Calculated properties

a bilayer of WSiGeN4 (N-Si-N-W-N-Ge-N from the bottom) on MoSi2N4 with its upper layer shifted 5/6 of the cell's long diagonal from AbBcBbA AbBcBbA stacking (sites lettered from the bottom, anions in capitals, strained to a common lattice, AbBcBbA BcCaCcB is at 1/3) was studied in r2SCAN+rVV10 (remark: not checked against measurements), where its stacking energy relative to AbBcBbA BcCaCcB equals 40.12 meV per unit cell, its vertical distance between the nearest atomic planes of adjacent layers equals 3.260 Å and its Δφ (electrostatic potential in vacuum, above minus below) equals -584.9 mV. a parallel WSi2N4 bilayer in the intermediate stacking midway from AbBcBbA BcCaCcB to AbBcBbA CaAbAaC (-4% in-plane biaxial strain, sites labeled bottom to top, uppercase for anions and lowercase for cations) was studied in LDA (remark: not checked against measurements), where its stacking energy relative to AbBcBbA BcCaCcB equals 6.64 meV per unit cell and its vertical distance between the nearest atomic planes of adjacent layers equals 3.099 Å. Within HSE06-D3(BJ) on r2SCAN+rVV10 geometries, a bilayer of WSiGeN4 (N-Ge-N-W-N-Si-N from the bottom) on WSi2N4 midway between AbBcBbA BcCaCcB and AbBcBbA CaAbAaC stacking (anion positions in capital letters, lowest plane first, strained to remove the lattice mismatch) (remark: not checked against measurements; sensitive to the layer spacing, which this method didn't relax) is found to have a stacking energy relative to AbBcBbA BcCaCcB of 22.11 meV per unit cell. a bilayer of MoSiGeN4 (N-Si-N-Mo-N-Ge-N from the bottom) in AbBcBbA AbBcBbA stacking (atomic planes listed from the bottom, A/B/C for anions and a/b/c for cations) was studied in optB86b-vdW (remark: not checked against measurements), where its stacking energy relative to AbBcBbA BcCaCcB equals 60.17 meV per unit cell, its vertical distance between the nearest atomic planes of adjacent layers equals 3.439 Å and its Δφ (electrostatic potential in vacuum, above minus below) equals -1038.6 mV.